Calculated properties

## MgSbTe<sub>2</sub>I (space group P321, #150)
rev-vdW-DF2 results
sliding barrier ΔE<sub>slide</sub>: 0.42 meV Å⁻²
interlayer sliding barrier (at the harder gap if there are two): 0.76 meV Å⁻²

## CdLa<sub>2</sub>Se<sub>4</sub> (space group I-42d, #122)
r2SCAN+rVV10 results
theoretical E<sub>gap</sub>: 1.61 eV

## In<sub>4</sub>Se<sub>3</sub>S<sub>3</sub> (space group I4<sub>1</sub>md, #109), Ag interstitial defect
DFT-r2SCAN results
excess volume of the cell with one added Ag atom over the pristine cell: 3.0 Å³
net cell magnetic moment change ΔM for one added Ag atom: 0.00 μB

## PdAuSi (space group P-62m), face: (0 0 1)
r2SCAN+rVV10, with faces that a learned potential relaxed and DFT didn't results
formation energy of a 5 nm nanoparticle from MLIP-relaxed slabs (no DFT relaxation): -0.115 eV/atom

## Na2CaMn2V2SiO12 (space group I41/acd)
DFT-HSE06 results
theoretical E<sub>gap</sub>: 2.71 eV

## V<sub>2</sub>Pb<sub>2</sub>SrO<sub>8</sub> (space group R-3m, #166), (0001) surface plane
DFT-r2SCAN results
surface energy per unit area: 0.39 J m-2

## AlInRhZr7 (space group No. 99)
DFT-r2SCAN results
theoretical E<sub>gap</sub>: 0.00 eV

## W<sub>17</sub>Ta<sub>5</sub>SiSb (space group I4mm, #107), (001) surface plane
DFT-r2SCAN results
surface energy per unit area: 0.41 J m-2